Calculated properties

BEEF-vdW predicts that Ca₂NbO₄ in I4/mmm has an energy of formation of -2.8 eV per atom. HSE06+D3(BJ) gives C₂N₂Se in Cmce (under an applied pressure of 2 GPa) (remark: without LO-TO splitting) a top optical phonon of 2332 cm⁻¹. PET-OMat-S (machine-learned potential) gives BaMoAsO6 in P-31c a shear modulus (Hill average) of 36.66 GPa, a Young's modulus (Hill average) of 97.45 GPa, a highest zone-centre vibration of the computed cell of 701.2 cm⁻¹, an energy relative to the P312 order of -0.069 meV/atom, a Poisson's ratio (Hill average) of 0.329 and a longitudinal speed of sound in a polycrystal of 5.405 km/s. SevenNet-l3i5 (machine-learned potential) gives Al₅Ga₂Sb₇ in R3m a volume of 30 Å³ per atom. MS1 predicts that MgIr2S6 in Cmmm has a density of states within about 0.4 eV of the Fermi level of 0.713 states/eV per atom. r2SCAN+D3(BJ) gives As₂S₂Se in R3̄m a hole mass (harmonic mean over directions) of 0.443 m_e. PBEsol predicts that CrN₂W in Cm ((001) plane strained biaxially by -2.25%, remaining dimensions unchanged) has a mean distance to the nearest neighbour of 2.061 Å, a shortest distance from N to its first shell of neighbours of 2.047 Å and a longest distance from N to its first shell of neighbours of 2.105 Å. PET-MAD-S 1.6 (machine-learned potential) gives Ag₉Li in Pmmm a shear modulus (Hill average) of 29.24 GPa, a Young's modulus (Hill average) of 77.93 GPa, a Poisson's ratio (Hill average) of 0.333, a longitudinal speed of sound in a polycrystal of 3.515 km/s, a transverse speed of sound in a polycrystal of 1.760 km/s and an elastic Debye temperature of 227.7 K. r2SCAN predicts that CuNi₄Pt₃ in I4/mmm (under an applied pressure of 15 GPa) (remark: doubtful) has a volume of 12 Å³ per atom. r2SCAN predicts that Fe₄Ga₅Ni in P4/mmm has a net moment of 0.8 μB per atom. MGGAC gives Ni₃Ti in P6₃/mmc a density of states within about 0.2 eV of the Fermi level of 0.312 states/eV per atom. WC predicts that FNa₃S in Pm3̄m has a volume of 17 Å³ per atom. HSE06 gives In₂S₃Se₃Zr₂ in Pm ((001) in-plane biaxial strain of +3%) a calculated band gap of 0.0 eV. r2SCAN predicts that CaIn₇Ir₂ in I4/mmm has a bulk modulus of 77 GPa. PET-OMat-S (machine-learned potential) gives Fe3Rh4Si in I4/mmm a volume of 13 Å³ per atom. r2SCAN predicts that GaLuOSc₆ in F4̄3m has a volume of 21 Å³ per atom. optPBE-vdW gives GeSSe₃Sn in P2₁/m ((100) plane strained biaxially by +4.5%, remaining dimensions unchanged) an energy relative to the unstrained cell of 36.87 meV/atom and a mean in-plane stress, positive in tension of 4.719 GPa. r2SCAN predicts that BaCdTiSe4 in P21/m has a volume of 29 Å³ per atom. PET-MAD-S 1.6 (machine-learned potential) predicts that Ag₆AsPS₆ in R3 (under an applied pressure of 0.5 GPa) has a volume of 21 Å³ per atom. HSE06+D3 predicts that W3S2Se4 in P3m1 (+1.5% uniaxial strain along [11-20], other dimensions held) has a mean distance to the nearest neighbour of 2.472 Å, a shortest distance from W to its first shell of neighbours of 2.408 Å and a longest distance from W to its first shell of neighbours of 2.514 Å. HSE06 predicts that Li4Hf2Se5S in Pm has a calculated band gap of 1.7 eV. optB86b-vdW gives Ga5PAs3Sb in Imm2 (remark: doubtful: the gap is so narrow that the bands may be inverted) a mean electron mass of 0.02 electron masses. PBEsol gives lithium stannate in Cmc2₁ a volume of 12 Å³ per atom. PBEsol predicts that SnSi6C3Ge4 in Cm has a density of states within about 0.4 eV of the Fermi level of 0.189 states/eV per atom.